DFT results

r²SCAN gives a random substitutional alloy of Ti$_3$Si$_{0.25}$As$_{0.75}$ [P4$_2$/n] a volume of 16.4 Å³ per atom. r²SCAN with HSE06 band edges predicts that Tb on Ho's site in HoTaO4 [C2/c] (in the growth that favours it most) has a formation energy with Fermi level in mid gap of -0.03 eV. r²SCAN gives the In$_4$Au$_2$Ba$_3$ (20$\bar{1}$) surface [C2/m] (outermost layer Au, subsurface Ba) a work function of 2.64 eV. r²SCAN predicts that a (10$\bar{1}$1) slab of niobium arsenide (NbAs) [P$\bar{6}$m2] (outermost layer As, subsurface Nb) has a work function of 4.51 eV.